Calculated properties

Formula & Space group & Functional & Remark & Hole mass (harmonic mean over directions) [m_e] \\
\hline
NbPb$_2$LaO$_6$ & Pmm2, orthorhombic & r²SCAN & doubtful & 0.918 \\